DFT results

With r2SCAN+U, we obtain for RuWO₄ [I4₁md] a magnetization M of 0.0 Bohr magnetons per atom.
Calculations on MoAuGeP₃ [R3m] with r2SCAN+rVV10 yield a magnetization M of 0.0 Bohr magnetons per atom.
With DFT (r2SCAN), we obtain for KNaTiF₆ [P2₁/c] a magnetization M of 0.0 Bohr magnetons per atom.
Calculations on Sr2ScO3 [P4/nmm] with DFT (r2SCAN) yield a magnetization M of 0.0 Bohr magnetons per atom.
Calculations on Mn₅SiO₁₂ [Cmmm] with r2SCAN+U yield a magnetization M of 0.2 Bohr magnetons per atom.
Calculations on Mn₃FeGe₃ [C2/m] with DFT (r2SCAN) yield a magnetization M of 1.6 Bohr magnetons per atom.
With DFT (r2SCAN), we obtain for Cs₂KCr₃H₁₂ [R-3m] a magnetization M of 0.0 Bohr magnetons per atom.
Calculations on CuCoCr₂Te₆ [P-4m2] with r2SCAN+rVV10 (remark: the magnetic order is undecided) yield a magnetization M of 0.5 Bohr magnetons per atom.
With r2SCAN+rVV10, we obtain for NiAuSn₂Bi₄ [P2₁/m] a magnetization M of 0.0 Bohr magnetons per atom.
With DFT (r2SCAN), we obtain for Cr₃Mn₃In₂ [Amm2] a magnetization M of 0.9 Bohr magnetons per atom.
Calculations on LaCu₂InO₅ [I4/mcm] with DFT (r2SCAN) yield a magnetization M of 0.0 Bohr magnetons per atom.
Calculations on YPt₃In [P-31c] with DFT (r2SCAN) yield a magnetization M of 0.0 Bohr magnetons per atom.
With r2SCAN+U+rVV10, we obtain for Mn₂WO₇ [P-1] a magnetization M of 0.0 Bohr magnetons per atom.
Calculations on Y₁₁VB₁₈O₃ [P3m1] with DFT (r2SCAN) yield a magnetization M of 0.0 Bohr magnetons per atom.
With r2SCAN+U, we obtain for inverse spinel copper(II) ferrite [Imma] a magnetization M of 0.1 Bohr magnetons per atom. Experiment gives CuFe2O4 (inverse spinel) a saturation moment per atom of 0.186 μB (0 K).
With r2SCANh, we obtain for GaTi₄SbO₁₂ [Immm] a magnetization M of 0.0 Bohr magnetons per atom.
Calculations on YFeSc2O6 [P21] with r2SCAN+U yield a magnetization M of 0.0 Bohr magnetons per atom.
Calculations on disilver trioxide (Ag₂O₃) [Fdd2] with DFT (r2SCAN) yield a magnetization M of 0.0 Bohr magnetons per atom.
With r2SCAN+rVV10, we obtain for Th2COTe [P3m1] a magnetization M of 0.0 Bohr magnetons per atom.
Calculations on SiSe [P-4m2] with r2SCAN+rVV10 yield a magnetization M of 0.0 Bohr magnetons per atom.
With r2SCAN+U, we obtain for TlWO₃ [I4₁/a] a magnetization M of 0.2 Bohr magnetons per atom.
Calculations on Sc₆Si [P-3m1] with DFT (r2SCAN) (remark: the magnetic order is undecided) yield a magnetization M of 0.1 Bohr magnetons per atom.
With DFT (r2SCAN), we obtain for K4FeTe3 [P21/m] a magnetization M of 0.0 Bohr magnetons per atom.
Calculations on Ni₂Sb₂Se₅ [P-3m1] with r2SCAN+rVV10 yield a magnetization M of 0.0 Bohr magnetons per atom.
Calculations on Ca₃Zn₂S₅ [Pmn2₁] with DFT (r2SCAN) yield a magnetization M of 0.0 Bohr magnetons per atom.
Calculations on ReFeNi₂ [P-1] with DFT (r2SCAN) (remark: the magnetic order is undecided) yield a magnetization M of 1.0 Bohr magnetons per atom.
With hybrid DFT (HSE06), we obtain for Zr3W2O10 [P21/c] a magnetization M of 0.0 Bohr magnetons per atom.
With r2SCAN+rVV10, we obtain for KrF2 [P212121] a magnetization M of 0.0 Bohr magnetons per atom.
With DFT (r2SCAN), we obtain for FrWCl7 [P1] (remark: the magnetic order is undecided) a magnetization M of 0.0 Bohr magnetons per atom.
Calculations on Rb₃Al₃Si₂₀ [Pm-3n] with LAK yield a magnetization M of 0.0 Bohr magnetons per atom.
With r2SCANh, we obtain for AIS (AgInS₂) [R-3m] a magnetization M of 0.0 Bohr magnetons per atom.
With DFT (r2SCAN), we obtain for CsAgS [P4/nmm] a magnetization M of 0.0 Bohr magnetons per atom.